First-principles data

Compound; Symmetry; System; Method; Remark; Result
Au₄Ag₅In; -; slab model of the (100) surface, ca. 7 Å thick, in the ordered crystal's own setting, outermost Ag sites occupied by Li; LDA; -; work function φ 3.9 eV
(0001)-oriented titanium digermanide surface; P6₂22; 11.3 Å thick; PBEsol; -; density of states within about 0.2 eV of the Fermi energy 0.604 states/eV per atom
Sc₂CF₂; P3̄m1; point defect Si_C, with 25% silicon; HISS; -; "calculated maximum bandgap in the neighbourhood of the Fermi energy 1.239 eV; calculated ε(lowest unoccupied) − ε(highest occupied) 1.239 eV"
Ba₂ZnO₃; C2/c; -; HSE06; -; mean nearest-neighbour (NN) distance of zinc for a coordination number of 4 1.991 Å
Ba3ZnO4; R-3c; neutral Zn interstitial, 32-atom cell; r2SCAN; -; largest displacement magnitude among host-lattice atoms 0.450 Å
Pd2AgGa; -; (110) film, about 8 Å thick, with Li for the outermost Ag; PBEsol; -; "nearest-neighbor distance averaged over all atoms 2.576 Å; thickness d from the bottommost to the topmost atom 6.555 Å; separation between a replacement atom and the closest atom in the rest of the thin film 2.798 Å"
Ta₅Nb₃C₂N₂; P3m1; point defect Sb_Nb (site 1 of 3), on 1 of 12 sublattice sites; r2SCAN; -; substitution energy E_sub 4.5 eV
Mg₃MnO₄; Cmmm; -; r²SCAN+rVV10; -; maximum spin magnetic moment on a single atom 4.333 μ_B
Sc₃Pd₇; P1̄; point defect Cd_Pd (site 4 of 4), on 1 of 21 sublattice sites; HISS; -; density of states within about 0.4 eV of the Fermi energy 0.233 states/eV per atom
CoAg₂Al₂; I4mm; point defect Cd_Al (12-fold site), on 1 of 10 sublattice sites; TM; -; "density of states within about 0.4 eV of the Fermi energy 0.441 states/eV per atom; spin polarization ratio near the Fermi energy -15.76 %; maximum spin magnetic moment on a single atom 0.857 μ_B"
Sc₄InC₂S; P6̄m2; neutral point defect Nᵢ, pure-element reservoirs, 32-atom supercell; PET-MAD-S 1.6 (machine-learned potential); -; formation energy -0.5 eV
NbBr2I2; Immm; Se substituting for I (site 1 of 2), 1 in 16; LDA; -; "net spin magnetisation per cell 0.999 μ_B; maximum spin magnetic moment on a single atom 0.295 μ_B"
UWB₄; Cmmm; neutral point defect Oᵢ, 24-atom host supercell; LDA; doubtful; net spin magnetisation per cell 0.000 μ_B
Ga2Al2PSbAs2; Pm; -; r2SCAN; -; electron effective mass m* 0.16 m₀
Hf5Te8; C2/m; -; vdW-DF2; doubtful: it includes the strain energy of another functional's geometry; E_form -0.6 eV atom⁻¹
Ag₃MnP₂O₈; P1̄; -; AK13; -; maximum spin magnetic moment on a single atom 3.849 μ_B
(0 1 0)-oriented Zr₂Ru₃PdSi₃ surface; Amm2; 16.3 Å thick; r2SCAN; -; "nearest-neighbor distance averaged over all atoms 2.496 Å; height difference between the highest and lowest nuclei in the film 14.93 Å; minimum distance between any two atoms 2.342 Å"
TiMoPd₆; Pmm2; neutral point defect V_Ti, 32-atom host supercell; HISS; -; density of states within about 0.4 eV of the Fermi energy 0.471 states/eV per atom
Ta10Ga6C; P-31m; Ge substituting for Ga, 1 in 12; r²SCAN+SOC; doubtful: it includes the strain energy of another functional's geometry; substitution energy E_sub -0.4 eV
Ga₂Al₂As₃Sb; Cm; -; HSE06; -; "calculated maximum bandgap in the neighbourhood of the Fermi energy 0.813 eV; calculated ε(lowest unoccupied) − ε(highest occupied) 0.813 eV"
AlGeTe3; -; neutral Te vacancy in a sheet, 40-atom cell; r²SCAN+D3(BJ); -; "calculated maximum bandgap in the neighbourhood of the Fermi energy 1.470 eV; calculated ε(lowest unoccupied) − ε(highest occupied) 1.470 eV"
In₄GaAl₂As₇; Cm; point defect Sb_As (site 3 of 7), on 1 of 21 sublattice sites; r²SCAN+D3(BJ); -; "calculated maximum bandgap in the neighbourhood of the Fermi energy 0.735 eV; calculated ε(lowest unoccupied) − ε(highest occupied) 0.735 eV"
(0 1 0)-oriented In₃Al₂As₄Sb surface; Imm2; 8.5 Å thick; PBEsol+D3; -; electron affinity (EA) 3.9 eV
Sc₃GaO; -; slab model of the (110) surface, ca. 13 Å thick, in the ordered crystal's own setting, outermost Sc sites occupied by Bi; PBEsol; -; work function φ 4.1 eV
La₅As₄S; I4/mmm; -; TM; -; density of states within about 0.2 eV of the Fermi energy 0.240 states/eV per atom
palladium ditelluride; P3̄m1; point defect B_Te, on 1 of 18 sublattice sites; r²SCAN+D3(BJ); -; substitution energy E_sub 3.0 eV
Ag₂CuSbS₄; I4̄2m; point defect Te_S, on 1 of 16 sublattice sites; r²SCAN+SOC; -; density of states within about 0.4 eV of the Fermi energy 0.165 states/eV per atom
La₄In₂O; I4/mmm; -; r²SCAN+D3(BJ); -; volume 30 Å3/atom
Ba₃Ag₂Sn₂; -; slab model of the (001) surface, ca. 8 Å thick, in the ordered crystal's own setting, outermost Sn sites occupied by Pb; PBEsol; -; "nearest-neighbor distance averaged over all atoms 3.052 Å; thickness d from the bottommost to the topmost atom 5.795 Å; separation between a replacement atom and the closest atom in the rest of the thin film 2.778 Å"
ZnCu₂Al₂Te₆; P1; -; r2SCAN; -; volume 29 Å3/atom
Y2ScGe2; P4/mbm; -; HSE06; doubtful: it includes the strain energy of another functional's geometry; E_form -1.0 eV atom⁻¹
InGa₃PSb₃; P1; point defect Ge_Sb (next to 3 Ga and 1 In), on 1 of 12 sublattice sites; GAM; doubtful: it includes the strain energy of another functional's geometry; substitution energy E_sub 0.7 eV